{"formula": "tetragonal Ni2B", "sg": "I4/mcm", "case": "biaxial ε_∥ = -1%, (001) plane", "xc": "rev-vdW-DF2", "density of states within about 0.2 eV of the Fermi level [states/eV per atom]": 0.580}
{"formula": "tetragonal Mg2Y2Au2AgZn", "sg": "P-4m2", "xc": "HSEsol", "density of states within about 0.2 eV of the Fermi level [states/eV per atom]": 0.492}
{"formula": "cubic Ir7Cu", "sg": "Fm-3m", "xc": "LAK", "remark": "doubtful", "density of states within about 0.2 eV of the Fermi level [states/eV per atom]": 1.316}
{"formula": "Zr6CoIn2", "sg": "P-62m", "xc": "WC", "density of states within about 0.2 eV of the Fermi level [states/eV per atom]": 1.320}
{"formula": "ScCu2Ga", "sg": "P4/mmm", "xc": "DFT-LDA", "density of states within about 0.2 eV of the Fermi level [states/eV per atom]": 0.467, "mean Fermi velocity [10⁵ m/s]": 5.102}
{"formula": "Ta2AuMg", "sg": "P4/mmm", "case": "on the lattice of Ta2AuAl", "xc": "HSEsol", "density of states within about 0.2 eV of the Fermi level [states/eV per atom]": 0.448, "mean Fermi velocity [10⁵ m/s]": 6.688}
{"formula": "rhombohedral Ge9C", "sg": "R3m", "case": "+0.8% strain applied along the [0001] axis", "xc": "r2SCAN+rVV10", "density of states within about 0.2 eV of the Fermi level [states/eV per atom]": 0.063, "energy relative to the unstrained cell [meV/atom]": 0.735, "uniaxial stress, positive in tension [GPa]": 1.417}
{"formula": "rhombohedral SrAl2Zn2Ga2", "sg": "R-3m", "xc": "AM05", "density of states within about 0.2 eV of the Fermi level [states/eV per atom]": 0.318}
{"formula": "AuPt2Zn", "sg": "I-4m2", "case": "-1% biaxial strain in the (001) plane", "xc": "rVV10", "density of states within about 0.2 eV of the Fermi level [states/eV per atom]": 0.625, "mean Fermi velocity [10⁵ m/s]": 4.093}
{"formula": "tetragonal MoFe3Si2", "sg": "P4/mmm", "case": "+0.8% strain applied along the [001] axis", "xc": "SCAN", "density of states within about 0.2 eV of the Fermi level [states/eV per atom]": 0.414}
{"formula": "tetragonal Mg4IrCu", "sg": "I422", "xc": "HSE12s", "density of states within about 0.2 eV of the Fermi level [states/eV per atom]": 0.150}
{"formula": "hexagonal La2Al3Ge", "sg": "P-6m2", "xc": "TASK", "density of states within about 0.2 eV of the Fermi level [states/eV per atom]": 0.364}
{"formula": "orthorhombic CoIrGe2", "sg": "Pmc2_1", "xc": "r2SCAN meta-GGA", "remark": "doubtful: the average over energy may be far from the value at the Fermi level itself, and can even change the other way", "density of states within about 0.2 eV of the Fermi level [states/eV per atom]": 0.388}
{"formula": "Ba2VS2Se2", "sg": "I4/mmm", "xc": "HSE06 hybrid DFT", "density of states within about 0.2 eV of the Fermi level [states/eV per atom]": 0.213, "spin polarisation near the Fermi level [%]": 98.91, "largest spin moment on one atom [μB]": 1.559}
{"formula": "tetragonal Pd8Al", "sg": "I4/mmm", "xc": "DFT (PBEsol)", "density of states within about 0.2 eV of the Fermi level [states/eV per atom]": 1.072, "shear modulus (Hill average) [GPa]": 56.70, "Young's modulus (Hill average) [GPa]": 155.4, "elastic constant C11 [GPa]": 300.2, "elastic constant C12 [GPa]": 118.9, "elastic constant C13 [GPa]": 180.4}
{"formula": "YHfB4", "sg": "Immm", "xc": "MS2", "density of states within about 0.2 eV of the Fermi level [states/eV per atom]": 0.199}
{"formula": "tetragonal RbCoSe2", "sg": "I-4m2", "xc": "OFR2", "density of states within about 0.2 eV of the Fermi level [states/eV per atom]": 0.900}
{"formula": "YPt2Si2", "sg": "I4/mmm", "xc": "HISS", "density of states within about 0.2 eV of the Fermi level [states/eV per atom]": 0.441}
{"formula": "tetragonal PdNi2Ga", "sg": "P4/mmm", "xc": "r2SCAN+rVV10", "density of states within about 0.2 eV of the Fermi level [states/eV per atom]": 0.600, "mean Fermi velocity [10⁵ m/s]": 3.169, "spin polarisation near the Fermi level [%]": -64.42, "largest spin moment on one atom [μB]": 0.475}
{"formula": "rhombohedral V4Cr", "sg": "R-3m", "case": "sheared by +2.25% between the [11-20] and [0001] axes", "xc": "HSE06 hybrid DFT", "density of states within about 0.2 eV of the Fermi level [states/eV per atom]": 0.919, "energy relative to the unstrained cell [meV/atom]": 1.088, "shear stress [GPa]": 1.342}
{"formula": "tetragonal LaCo2GeP", "sg": "I4mm", "xc": "BLYP", "density of states within about 0.2 eV of the Fermi level [states/eV per atom]": 0.622, "spin polarisation near the Fermi level [%]": 10.36, "largest spin moment on one atom [μB]": 0.718}
{"formula": "rhombohedral Zr2GeC", "sg": "R-3m", "xc": "HSEsol", "density of states within about 0.2 eV of the Fermi level [states/eV per atom]": 0.371, "mean Fermi velocity [10⁵ m/s]": 6.014}
{"formula": "B2 RuAl", "sg": "Pm-3m", "case": "-1.5% strain applied along the [111] axis", "xc": "r2SCAN-L", "density of states within about 0.2 eV of the Fermi level [states/eV per atom]": 0.791, "mean Fermi velocity [10⁵ m/s]": 5.519, "Drude plasma energy (mean over directions) [eV]": 7.763, "Drude plasma energy (in the basal plane) [eV]": 7.726, "Drude plasma energy (along c) [eV]": 7.835, "resistivity times mean free path, ρλ (mean over directions) [10⁻¹⁶ Ω m²]": 5.590}
{"formula": "tetragonal Cd2SnSiBi4", "sg": "I-4", "xc": "DFT-LDA", "density of states within about 0.2 eV of the Fermi level [states/eV per atom]": 0.102}